Calculated properties

1. (110)-oriented BaZrGeO₅ surface (space group C2/c, #15), O termination above Ba: r2SCAN meta-GGA surface energy 1.0 J m⁻²
2. BaMnPF (space group P4/nmm), (102) surface, ending in MnF over Ba: r2SCAN meta-GGA surface energy 0.6 J m⁻²